DFT results

Task: estimate the DFT-PBE result for V17MnGa2Ge4 [Pmm2, orthorhombic].
Answer: atomic volume 13.4 Å3/atom

Q: What does DFT-PBE give for CoVO4 [Cmmm, orthorhombic] (+2% equibiaxial strain in (100))?
A: The atomic volume is 9.6 Å3/atom.